Computed values

When titanium diffusion along the (202̄1)[12̄10] symmetric tilt grain boundary in hexagonal close-packed ruthenium is calculated with DFT (PBEsol) (remark: the same calculation in r2SCAN missed its lab check), the migration barrier of the pair of substitutional Ti and a vacancy on Ru sites (along [1-210]) is 1.87 eV and the migration barrier of the pair of substitutional Ti and a vacancy on Ru sites (along [10-1-4]) is 3.38 eV.